## interstitial H in amorphous In-W-Zn-O with an In:W:Zn atomic ratio of 3:1:2, 155-atom supercell, sample 6, E_F at the CBM, referenced to ½H₂
DFT-r2SCAN results
remark: a learned potential made the glass; the activation energy is too high, to judge by measurements on In-Ga-Zn oxides
E_f + E_m (lowest formation energy, long-range migration barrier), q = +1: 0.43 eV

## Sc at the coincidence interface of Mo(110) with Ru(0001), substituting on the most compressed Mo site, one solute atom per 1.05 nm², matched at 15:16 surface cells, rotated by 24.7°, Ru strained by 3% and 0.9%
DFT-r2SCAN results
remark: not checked against measurements; an idealized interface, with no sites tried inside the Ru
impurity segregation energy with respect to the substitutional position in bulk Mo (negative = attractive): -0.16 eV